r2SCAN+rVV10//rev-vdW-DF2 gives NO* + * → N* + O* on Si-terminated TaSi2(10-12), with * a surface site (remark: not checked against measurements; the surface itself rearranges) a reaction energy (each species adsorbed separately) of -3.50 eV.

transition-state theory on r2SCAN+rVV10 predicts that the reaction [C6H17N2Si]* + Mo(NtBu)2(NMe2)2 → NMe2* + [C6H17N2Si]Mo(NtBu)2(NMe2)* (Mo(NtBu)2(NMe2)2 = bis(tert-butylimido)bis(dimethylamido)molybdenum) at a full inhibitor layer of bis(dimethylamino)dimethylsilane (bound by SiMe2(NMe2)2 → SiC6H17N2* + ½ H2; 2.0 per nm²) on bare Mo(110) (1.54 nm² cell, gas at 10 Pa) (remark: not checked against measurements; a higher saddle may lie on the way; from a constrained structure, not a true saddle; with estimated vibrations) has a log10 of the net rate per site in s⁻¹, ignoring competing reactions (150 °C) of -35.6, a log10 of the net rate per site in s⁻¹, ignoring competing reactions (250 °C) of -30.0 and a log10 of the net rate per site in s⁻¹, ignoring competing reactions (350 °C) of -26.4.

ωB97M-V//ωB97X-D3(BJ) gives the BF + H channel of gas-phase BHF dissociation (remark: not checked against measurements) a bond dissociation energy at 0 K of 1.94 eV.

binary-encounter-Bethe (BEB) theory on Hartree-Fock orbitals with an ωB97M-V threshold gives gaseous GaHF2 (name: difluorohydridogallium) (remark: not checked against measurements) a peak total electron-impact ionization cross section of 4.86 Å² and an electron energy at the peak of the ionization cross section of 114 eV.

RPBE on r2SCAN+rVV10 geometries gives Li/1H-WS2 monolayer with one upper-face S monovacancy (one Li atom, no substrate) (remark: not checked against measurements; the path crosses beside the opening) a barrier to pass through the sheet from where it lands (from above) of 5.42 eV and a barrier to pass through the sheet from where it lands (from below) of 5.18 eV.

rev-vdW-DF2//r2SCAN+rVV10 gives the reaction O-SiH2(NEt2)* + N2O → O-SiH(NEt2)(OH)* + N2 (oxidant's insertion; following O-H* + SiH2(NEt2)2 → O-SiH2(NEt2)* + HNEt2; the grafted Si is bonded to one O of the surface) on α-cristobalite SiO2(101) with 4.9 single Si-OH groups per nm² (1.63 nm² supercell) (remark: not checked against measurements) an activation barrier (from the adsorbed state) of 1.88 eV, a transition-state energy (relative to the separated reactants) of 1.68 eV, a reverse barrier (from the adsorbed products) of 5.59 eV and an overall barrier (largest rise from any state to a later one, desorption included) of 1.88 eV.

PBEsol gives TiO2 (anatase, 8 f.u.) with La on 1 of the Ti sites and F on 1 of the O sites (lowest-energy configuration found, zero stress, space group P1, axes of the ideal anatase cell with a ≤ b) (remark: the same calculation in PBEsol on the r2SCAN+rVV10 structure missed its lab check; functionals give different space groups) an optical permittivity along a of 5.70, an optical permittivity along b of 6.25 and an optical permittivity along c of 5.75.

r2SCAN+rVV10 predicts that lithium- and boron-codoped wurtzite ZnO, with 8.33% and 8.33% of cation sites occupied, respectively (unstressed, disorder represented by a single Zn40Li4B4O48 quasirandom cell) has a mean Born effective charge of Zn (perpendicular to c) of 2.05 e, a mean Born effective charge of Zn (along c) of 2.12 e, a mean Born effective charge of Li (perpendicular to c) of 1.02 e, a mean Born effective charge of Li (along c) of 1.06 e, a mean Born effective charge of B (perpendicular to c) of 2.18 e and a mean Born effective charge of B (along c) of 2.69 e.

r²SCAN gives B2 MgTl (Pm-3m) a lattice constant a of 3.632 Å. When it is measured, a = 3.635 Å (CsCl type (B2)).

rev-vdW-DF2 predicts that the sublimation 1/2 Zn2(C8H18NO)2(Et)2(s) → ZnC10H23NO(g) (C8H18NO has SMILES CC(CN(C)C)C(C)(C)[O-]) (molecular crystal in the P21/c structure, primitive cell of 2 formula units) (remark: this method missed its lab check on differences between like compounds; this functional's sublimation energies depend on the pseudopotentials) has a static sublimation energy (no vibrations) of 148.8 kJ/mol and a sublimation enthalpy at 298 K of 144.9 kJ/mol.

r2SCAN+rVV10 predicts that the reaction SiH3CH3(g) → SiH3* + CH3* (dissociative adsorption) at two top atoms that surface each other across a trough (bare Si and bare Si) on Si(110) with H termination away from the reaction site (1.25 nm² supercell) has a length of the new Si-Si bond in the product of 2.35 Å and a length of the new C-Si bond in the product of 1.89 Å.

r²SCAN predicts that interstitial F in wurtzite GaN (P63mc) (net spin 0 μB at charge +1 and 1 μB at charge 0) (remark: one charge is never the lowest (negative U); one vibration describes it poorly; such barriers missed their lab check, and real ones can be far lower) has a classical capture barrier from the configuration-coordinate curves (electron capture at charge +1) of 0.04 eV and a classical capture barrier from the configuration-coordinate curves (hole capture at charge 0) of 0.52 eV.

ωB97M-V//PBE0-D3(BJ) gives the gas-phase reaction Co(SiCl3)(CO)4 → Co(SiCl3)(CO)3 + CO (remark: this method missed its lab check; a ground state's spin is unsure) a bond dissociation enthalpy at 298 K of 138.3 kJ/mol, a Gibbs energy of reaction at 298 K and 1 bar of 88 kJ/mol, a Gibbs energy of reaction at 500 K and 1 bar of 53 kJ/mol and a Gibbs energy of reaction at 700 K and 1 bar of 19 kJ/mol.

r2SCAN+rVV10 gives a supported Pt_6 cluster on Ru(0001) with a quarter-monolayer (2×2) adlayer of hcp-site O (without surface reaction) (remark: this method missed its lab check; a larger cell may hold a lower, longer shape; rests on an intact structure that is metastable against reacting with the surface; the program warned about an electronic state; the slab's magnetism may be an artefact) an energy of the heaped or upright form less the flat-lying form of 0.60 eV.

harmonic transition-state theory on RPBE//rev-vdW-DF2 predicts that the reaction CNH* → NH* + C* on Al/Sc-terminated Al3Sc(111) has a log10 of the forward rate constant in s⁻¹ (200 °C) of 9.4, a log10 of the forward rate constant in s⁻¹ (300 °C) of 10.0 and a log10 of the forward rate constant in s⁻¹ (400 °C) of 10.5.

scalar-relativistic r2SCAN predicts that an isolated pair of neutral N and Te atoms (lowest electronic state found, classical scattering by the repulsive part of the potential, by centre-of-mass energy) (remark: not checked against measurements) has a momentum-transfer cross section (at 100 eV) of 3.10 Å², a momentum-transfer cross section (at 300 eV) of 1.78 Å², a momentum-transfer cross section (at 1000 eV) of 0.857 Å² and a momentum-transfer cross section (at 3000 eV) of 0.380 Å².

r2SCAN+SOC gives YNi4As2 (P42/mnm) (after r2SCAN structural relaxation) a ballistic conductance per area (across the (001) plane) of 0.545 ×10¹⁵ S/m², a ballistic conductance per area (across the (100) plane) of 0.352 ×10¹⁵ S/m², a ballistic conductance per area (across the (110) plane) of 0.357 ×10¹⁵ S/m², a ballistic conductance per area (across the (101) plane) of 0.514 ×10¹⁵ S/m² and a ballistic conductance per area (across the (111) plane) of 0.492 ×10¹⁵ S/m².

ωB97M-V//ωB97X-D3(BJ) predicts that gaseous RhOI (name: iodooxorhodium) (remark: not checked against measurements) has an adiabatic electron affinity of 3.08 eV.

PBEsol on r2SCAN+rVV10 geometries gives a shorted capacitor of polar (Pca21) Hf0.5Zr0.5O2 (001) between W(110) electrodes (8 cation planes thick, ordered alloy, bcc W strained to fit the film, abrupt single-domain model, polarization counted from cubic fluorite, with 1/2 O removed and 1/2 N added for each outermost cation at its top interface, at the bottom electrode) (remark: the same calculation in r2SCAN+rVV10 missed its lab check; includes any change in the interface's bonding) a change in the electron barrier on polarization switching (pointing away from the electrode minus toward it) of -0.35 eV.

rev-vdW-DF2 predicts that D022 Al3Ti (I4/mmm) has a highest phonon frequency, without LO-TO splitting of 372 cm-1, a zero-point energy of 0.046 eV/atom and a vibrational entropy at 298 K per mole of formula units of 91.6 J/(mol K).

r2SCAN+rVV10 predicts that ZrO2 + 3.12 at.% Ga + 3.12 at.% Ta (cation basis), orthorhombic Pbca, antipolar (unstressed, disorder represented by a single Zr30GaTaO64 quasirandom cell) (remark: not checked against measurements) has a shortest edge of the pseudocubic cell of 5.022 Å, a middle edge of the pseudocubic cell of 5.072 Å and a longest edge of the pseudocubic cell of 5.243 Å.

ωB97M-V/SMD//B3LYP-D4 predicts that the aqueous cleavage of the Si-Si bond of SiH2(OH)-Si(GeH3)3 (a cluster model of SiGe) by HF (3 further explicit waters, etchant at 1 mol/L, an alternative to the lowest path found, associative path) (remark: this method missed its lab check) has a Gibbs energy barrier at 25 °C (largest rise from the reactants or any minimum reached first) of 69.6 kJ/mol.

r2SCAN+rVV10 predicts that wurtzite BeO doped with 41.7% Zn on the cation sites (unstressed, disorder represented by a single Be28Zn20O48 quasirandom cell) has a mean Bader charge of Be of 1.76 e, a mean Bader charge of Zn of 1.28 e and a mean Bader charge of O of -1.56 e.

r2SCAN+rVV10//PBE0-D3(BJ) gives the gas-phase reaction Ru(cymene)(tmm) → Ru(tmm) + cymene (cymene: p-cymene, tmm: trimethylenemethane) (remark: not checked against measurements) a reaction enthalpy at 298 K of 320.4 kJ/mol.